Within DFT (LDA), Ag₄In (I4/m, no. 87) is found to have an electronic density of states near the Fermi level (within about 0.4 eV) of 0.284 states/eV per atom.
MoNb5N6 (P-6m2) was studied in DFT-HSE06, where its electronic density of states near the Fermi level (within about 0.4 eV) equals 0.199 states/eV per atom.
Within r2SCAN+D3(BJ), HfTaPt₁₀ (C2/m, no. 12) (-3% (001) biaxial strain, out-of-plane dimension fixed) is found to have an electronic density of states near the Fermi level (within about 0.4 eV) of 0.664 states/eV per atom.
Within rMS-RPBEl, Ti3Al (Fmmm) is found to have an electronic density of states near the Fermi level (within about 0.4 eV) of 1.052 states/eV per atom.